{"formula": "bilayer of α-In2Se3-type Ga2Se3 (fourfold side up) on α-In2Se3-type Ga2Se3 (fourfold side down) in AbBcA BcAaB stacking", "case": "site letters run upward through the stack, cations lowercase and anions uppercase", "xc": "optB86b-vdW", "remark": "not checked against measurements", "frequency of the shearing vibration between rigid layers [cm^-1]": 14.9, "rigid-layer breathing mode frequency [cm^-1]": 22.8}
{"formula": "bilayer of α-In2Se3-type In2S3 (fourfold side down) on α-In2Se3-type In2S3 (fourfold side up) in AcBbA BaAcB stacking", "case": "site letters run upward through the stack, cations lowercase and anions uppercase", "xc": "optB86b-vdW", "remark": "not checked against measurements; a layer's own planes slip at some shifts, so it may keep its form only by symmetry", "frequency of the shearing vibration between rigid layers [cm^-1]": 13.9, "rigid-layer breathing mode frequency [cm^-1]": 26.3}